{"compound": "unsupported (011) nanosheet comprising 8 cationic layers of m-ZrO2 (P21/c)", "system": "38 Å² surface cell, 1 × (one O swapped for 2 F) on each of the top and bottom faces", "method": "r2SCAN+rVV10", "remark": "the same calculation in HSE06 missed its lab check; the k-mesh can miss a band edge", "ionisation energy (from the bulk band edge, mean of both faces) [eV]": 8.22}
{"compound": "tetragonal BaTiO3(001) thin film (space group P4mm) with platinum (001) top and bottom electrodes shorted together", "system": "single-domain TiO2-terminated slab at -2% biaxial misfit strain, 17 cation layers thick, fcc Pt constrained to the slab's in-plane lattice, abrupt contacts", "method": "r2SCAN+rVV10", "remark": "not checked against measurements; sensitive to the k-mesh; carriers spilled into the film in r2SCAN+rVV10, so barriers and fields reflect a pinned band edge, not the interface", "out-of-plane electric field in the film (negative if it opposes the polarization) [MV/cm]": -2.3}
{"compound": "IrSi", "space_group": "Pnma", "method": "PBEsol on rescaled r2SCAN geometries", "remark": "not checked against measurements", "bulk ballistic conductance per area at 300 K (along [100]) [×10¹⁵ S/m²]": 0.200}
{"compound": "fcc Ir", "system": "substitutional vanadium", "method": "PBEsol", "remark": "this method missed its lab check", "isotropic principal value of the elastic dipole (positive if it expands the crystal) [eV]": -3.6}
{"compound": "hydrogenated amorphous silicon carbide (SiC:H) with 42% H (modelled as Si40C44H60)", "system": "one HCl molecule", "method": "r2SCAN on r2SCAN+rVV10 geometries", "remark": "not checked against measurements; the glass is a bond-switching model; for the intact gas, which may also react with the glass; in some cells a lower path may be missing, or the gas reacts beyond the saddle", "barrier to permeation (highest point of the easiest path through the glass, relative to the free gas, median over 5 cells) [eV]": 2.44, "barrier to diffusion (highest point of the easiest path through the glass, relative to the lowest site, median over 5 cells) [eV]": 2.16}
{"compound": "diamond cubic Si", "space_group": "Fd-3m", "system": "As_{Si}-Zn_{Si} complex, charge 0, spin 1/2, about Cs symmetry, nucleus: As with 3 Si at 2.39 Å and 1 Zn at 2.45 Å, part of the defect, 3.93 Å from the atom with the most spin", "method": "DD-PBE0 on HSE06 geometries", "remark": "the isotropic part lacks core polarization", "isotropic ⁷⁵As hyperfine coupling a [MHz]": -16.3, "axial ⁷⁵As hyperfine coupling b (A∥ = a + 2b) [MHz]": 2.30}
{"compound": "H at the Σ13 (431)[-111] symmetric tilt grain boundary in bcc Mo", "system": "interstitial, 3.95 solute atoms per nm²", "method": "LAK + Landauer transport", "remark": "the same calculation in r2SCAN missed its lab check on pure metals' clean boundaries; may not be converged", "specific resistance added to the clean boundary's [fΩ m²]": -0.029, "specific resistance [fΩ m²]": 0.833, "mean electron reflection probability [%]": 48.6, "Landauer conductance per area [×10¹⁵ S/m²]": 0.5837}
{"compound": "TiO2 (brookite, 16 f.u.) with Ba-for-Ti substitution (×1) and O vacancy (×1)", "system": "stress-free, lowest-energy arrangement identified", "method": "HSE06 on r2SCAN+rVV10 geometries", "remark": "the same calculation in r2SCAN+rVV10 missed its lab check; the rutile cell is partly reconstructed; the rutile cell can't hold a distortion that may lower it; the brookite cell is partly reconstructed; these methods wrongly put other TiO2 phases below rutile; the brookite cell's phonons weren't tested", "energy relative to the rutile phase [meV per formula unit]": -64.9}
{"compound": "isolated neutral Be–Bi atom pair", "system": "best candidate found for the electronic ground state", "method": "scalar-relativistic r2SCAN", "highest occupied orbital energy (1 Å apart) [eV]": -6.35, "highest occupied orbital energy (1.1 Å apart) [eV]": -6.25, "highest occupied orbital energy (1.2 Å apart) [eV]": -6.09, "highest occupied orbital energy (1.3 Å apart) [eV]": -5.88, "highest occupied orbital energy (1.4 Å apart) [eV]": -5.65, "highest occupied orbital energy (1.5 Å apart) [eV]": -5.65}
{"compound": "FE ZrO2(111) (Pca2_1) between (111)-oriented tungsten plates with no voltage across them", "system": "6 cation planes thick, bcc W strained to fit the film, abrupt single-domain model, polarization counted from cubic fluorite, planes counted from the interface that the polarization points away from", "method": "r2SCAN+rVV10", "remark": "not checked against measurements; the electrode is strained by up to 7.2%", "density of states at the Fermi level in cation plane 1 [per eV per cation]": 0.086, "density of states at the Fermi level in cation plane 2 [per eV per cation]": 0.0049, "density of states at the Fermi level in cation plane 3 [per eV per cation]": 0.00033, "density of states at the Fermi level in cation plane 4 [per eV per cation]": 0.00038, "density of states at the Fermi level in cation plane 5 [per eV per cation]": 0.0061, "density of states at the Fermi level in cation plane 6 [per eV per cation]": 0.11}
{"compound": "amorphous indium gallium oxide with an atomic In:Ga ratio of 3:1", "system": "O atom (of those within 4 Å) whose 1s level changes most at an O vacancy (charge +2)", "method": "r2SCAN with a full core hole", "remark": "such values missed their lab check; a learned potential made the glass; some sites include a lasting rearrangement of the glass", "onset of the O K-edge absorption (where the cross-section reaches 0.25 Mb, with 1 eV broadening, calibrated to ZnO's measured peak, mean over 16 sites) [eV]": 531.69, "onset of the O K-edge absorption (where the cross-section reaches 0.25 Mb, with 1 eV broadening, calibrated to ZnO's measured peak, lowest of 16 sites) [eV]": 530.75, "onset of the O K-edge absorption (where the cross-section reaches 0.25 Mb, with 1 eV broadening, calibrated to ZnO's measured peak, highest of 16 sites) [eV]": 532.43, "scatter (1σ) of the onset of the O K-edge absorption (over 16 sites) [eV]": 0.44, "onset of the O K-edge absorption (where the cross-section reaches 0.25 Mb, with 1 eV broadening, calibrated to ZnO's measured peak, mean over the 5 sites where it's bonded to 2 In and 1 Ga) [eV]": 531.79, "onset of the O K-edge absorption (where the cross-section reaches 0.25 Mb, with 1 eV broadening, calibrated to ZnO's measured peak, mean over the 4 sites where it's bonded to 3 In and 1 Ga) [eV]": 531.91}
{"compound": "ordered Ge0.25Si0.75", "space_group": "P-4m2", "system": "point defect Pt_{Ge}, ordered alloy", "method": "DD-RSH-CAM", "remark": "spin-orbit coupling matters here, and is left out; less sure for a partly filled d or f shell; a charge may not be stable; this method missed its lab check", "transition level above valence band (0/-1) [eV]": 0.85, "transition level below conduction band (0/-1) [eV]": 0.04}
{"compound": "Ru(0001), with a quarter layer of O in hcp hollows (2×2)", "system": "surface Ru atom (bonded to 9 Ru, and to Br of the adsorbate; 1.2 Å below the adsorbate-free surface's top heavy atom) beside reacted Br2 (split into 2 × Br (on Ru)), coverage 0.99 per nm²", "method": "r2SCAN+rVV10", "remark": "other products may be lower", "shortest bond length Ru-Ru [Å]": 2.56, "longest bond length Ru-Ru [Å]": 2.74, "bond length Ru-Br (to the adsorbate) [Å]": 2.58}
{"compound": "Os2Zr", "space_group": "P6_3/mmc", "system": "DFT-r2SCAN optimised crystal structure", "method": "HSE06 + Boltzmann transport with a constant relaxation time", "remark": "the same calculation in r2SCAN missed its lab check on Hall coefficients for a constant mean free path", "ordinary weak-field Hall coefficient at 295 K (negative if electron-like) (field along a) [×10⁻¹⁰ m³/C]": 3.81, "ordinary weak-field Hall coefficient at 295 K (negative if electron-like) (field along c) [×10⁻¹⁰ m³/C]": -6.98, "ordinary weak-field Hall coefficient at 295 K (negative if electron-like) (averaged over directions) [×10⁻¹⁰ m³/C]": 0.216}
{"compound": "amorphous Si3N4 with 4.3 NH2 and 4.3 NH per nm²", "system": "full inhibitor layer of acetylacetone (enol) (bound by Hacac + NH2* → C5H7O2* + NH3), 1.16 nm² cell, 3.4 molecules per nm²", "method": "r2SCAN+rVV10", "remark": "one patch of a glass that a learned potential made; the slab has a lower form; this layer may not form", "diameter of the widest opening once the most weakly held molecule is removed [Å]": 3.9, "fraction of the surface covered by the molecules' van der Waals spheres": 0.93, "diameter of the widest opening [Å]": 1.2, "mean height of the molecules' top atoms above the surface [Å]": 4.0}
{"compound": "ordered Hf0.5Zr0.5O2", "space_group": "Cmmm", "system": "point defect In_{Zr}", "method": "DD-RSH-CAM", "remark": "a lower state may be missing; a further charge may be stable; this method missed its lab check", "lowest stable charge [e]": -1}
{"compound": "C2H6(ads) → C2H5(ads) + H(ads) on Si-terminated PtSi(011) (axes b < a < c)", "method": "harmonic transition-state theory on rev-vdW-DF2", "remark": "this method missed its lab check on barriers", "log10 of the forward rate constant in s⁻¹ (200 °C)": 0.2, "log10 of the forward rate constant in s⁻¹ (300 °C)": 2.0, "log10 of the forward rate constant in s⁻¹ (400 °C)": 3.4, "log10 of the backward rate constant in s⁻¹ (300 °C, per site at unit coverages)": -6.0, "log10 of the reaction probability per collision from the gas (300 °C)": -9.9}
{"compound": "clean (001) surface of C54-TiSi2", "system": "reaction hexyne → C6H9* + H* (by C-H scission; hexyne = 3-hexyne), surface cell area 1.57 nm²", "method": "r2SCAN+rVV10", "remark": "the slab has a lower form", "C-H distance at the transition state (a bond that the reaction breaks) [Å]": 1.76, "lower bound on the transition state's imaginary frequency [cm-1]": 797, "zero-point correction to the transition-state energy (relative to the separated reactants) [eV]": -0.15}
{"compound": "a-Al2O3 with an OH site density of 7.2 sites/nm²", "system": "reaction C3H9Si* + H2 → C3H10Si + H* at a full inhibitor layer of chlorotrimethylsilane (bound by SiMe3Cl + H* → SiC3H9* + HCl; 2.7 per nm²), surface cell area 1.11 nm²", "method": "HSE06-D3(BJ)//r2SCAN+rVV10", "remark": "r2SCAN+rVV10 missed its lab check on layers' densities and losses; one patch of a glass that a learned potential made; the slab has a lower form", "activation barrier (from the adsorbed state) [eV]": 2.25, "transition-state energy (relative to the separated reactants) [eV]": 2.17, "reaction energy (from the separated reactants to the adsorbed products) [eV]": 0.98, "reaction energy (from the separated reactants to the separated products) [eV]": 1.40, "desorption energy of the gaseous product [eV]": 0.42}
{"compound": "α-quartz SiO2", "space_group": "P3221", "system": "Sb on Si's site, charge -1, atom: O with 1 Si at 1.59 Å and 1 Sb at 1.98 Å, 2.0 Å from the defect", "method": "HSE06 ΔSCF on r2SCAN geometries", "remark": "such values missed their lab check", "core-level O 1s binding-energy shift (relative to the perfect crystal) [eV]": -2.36}
{"compound": "fluorinated β-Ga2O3(010), with 11.6 F per nm²", "system": "ligand transfer F* + AlCl(CH3)2 → CH3* + AlFCl(CH3), which hands CH3 to a top Ga atom (originally bonded to 3 F and 2 O; already with 1 CH3 in place of as many F), 1.37 nm² cell", "method": "r2SCAN+rVV10", "remark": "the surface is metastable, as it has a lower form", "Bader charge of the reacting Ga atom at the transition state [e]": 1.60, "Bader charge of the reacting F atom at the transition state [e]": -0.85, "Bader charge of the reacting Al atom at the transition state [e]": 2.45, "Bader charge of the reacting C atom at the transition state [e]": -0.50}
{"compound": "adsorbed Rh atom on O-covered Rh(111) (O coverage 11.9 nm⁻²)", "system": "supercell area of 1.01 nm²", "method": "optB88-vdW//rev-vdW-DF2", "remark": "the same calculation in rev-vdW-DF2 missed its lab check on clean surfaces", "formation energy (against Rh(s)) [eV]": 1.16, "change in adsorption energy from the clean surface (positive if weaker) [eV]": -0.31}
{"compound": "substitutional Cl at the O site in a-InGaZnO with In:Ga:Zn = 4:2:3", "system": "O site with Zn–O = 2.08 Å and In–O = 2.11, 2.18, 2.21 Å before defect formation", "method": "HSE06", "remark": "a learned potential made the glass; not checked against measurements; one site in one model", "transition level below conduction band (+1/-1) [eV]": -0.88}
{"compound": "Mg_Ga+H near the a-SiO2/a-InGaZnO4 interface (model 2)", "system": "z = 3.9 Å into amorphous InGaZnO4, with z = 0 at interface 1", "method": "HSE06", "remark": "one site in one model; not checked against measurements", "binding energy (positive if bound) relative to interstitial H 5.0 Å into the amorphous InGaZnO4 (Fermi level at the VBM of amorphous InGaZnO4) [eV]": -0.06, "binding energy (positive if bound) relative to interstitial H 5.0 Å into the amorphous InGaZnO4 (Fermi level at mid-gap of amorphous InGaZnO4) [eV]": 0.53, "binding energy (positive if bound) relative to interstitial H 5.0 Å into the amorphous InGaZnO4 (Fermi level at the CBM of amorphous InGaZnO4) [eV]": 0.67}